{"compound": "Cu2ScAlO4", "space_group": "R-3m", "system": "superlattice, 1/1 stacking", "method": "DFT (PBEsol)", "static relative permittivity": 11.4}
{"compound": "Be4CoAl", "space_group": "F-43m", "method": "DFT (PBEsol)", "remark": "doubtful", "static relative permittivity": 44.0}
{"compound": "Cu2C2N2SeS", "space_group": "Pm", "system": "superlattice, 1/1 stacking", "method": "DFT (PBEsol)", "static relative permittivity": 5.9}
{"compound": "HfAuGa", "space_group": "F-43m", "method": "DFT (PBEsol)", "remark": "doubtful", "static relative permittivity": 23.1}